Simulation summary

According to r²SCAN, ZrK4O4 (space group P-1) has a principal EFG component V_zz at the Zr site of -4.73 ×10²¹ V/m², an asymmetry parameter of the electric field gradient at Zr of 0.52, a Zr NQCC (absolute value) of 20.1 MHz and a highest pure quadrupole resonance frequency of zirconium of 5.76 MHz.